DFT results

Within PET-OMAD-S (machine-learned potential), chalcopyrite copper indium telluride (-3% uniaxial deformation along [100], cell otherwise fixed) is found to have a lowest zone-center optical phonon frequency (negative if imaginary) of 41.57 1/cm. tetragonal LaPRu₂Si (I4mm, tetragonal) was studied in DFT (r2SCAN), where its ρ_ph(300 K) in the ab plane equals 41.77 μΩ-cm, its c-axis ρ_e-ph at 300 K equals 15.13 μΩ-cm, its electron-phonon mass enhancement parameter λ equals 0.411 and its electronic mean free path ℓ at 300 K equals 6.826 nm. Within DFT (r2SCAN), Fe4Al3 (I4/mmm) (+4.5% uniaxial strain along [001]) is found to have a magnetic moment per atom of 1.34 μB per atom. Hf3CN2 (P-62m) (on the lattice of Nb3CN2) was studied in HISS, where its theoretical VBM–CBM gap equals 0.00 eV. tetragonal HgSe₅Sn₄ (I4/m, tetragonal) was studied in DFT (r2SCAN), where its N(E) within ~0.2 eV of E_F equals 0.255 states/eV per atom. trigonal LaLuO₆Y₂ (P3m1, trigonal) (-1% (0001) biaxial strain) was studied in DFT (r2SCAN) (remark: without LO-TO splitting), where its maximum zone-center phonon frequency (no LO-TO splitting) equals 552 1/cm. monoclinic Be₄CN₈Si₃ (C2, monoclinic) (-2.4% strain applied along the [001] axis) was studied in DFT (r2SCAN), where its theoretical smallest direct gap equals 4.043 eV. Within PET-OMat-S (machine-learned potential), orthorhombic AsBi₃Nb₂Ta₂ (Pmm2, orthorhombic) is found to have a V/N of 22.0 Å^3/atom. Within HISS, TaNbBi2 (Pmm2) is found to have a V/N of 22.2 Å^3/atom. Cu2ZnGeTe4 (I-4) was studied in PET-OMat-S (machine-learned potential), where its V/N equals 28.0 Å^3/atom. Within hybrid DFT (HSE06), hexagonal AlNi₂Y (P6₃/mmc, hexagonal) is found to have a theoretical VBM–CBM gap of 0.00 eV. Within hybrid DFT (HSE06), Zr2As (I4/mmm) (remark: without LO-TO splitting) is found to have a maximum zone-center phonon frequency (no LO-TO splitting) of 291 1/cm.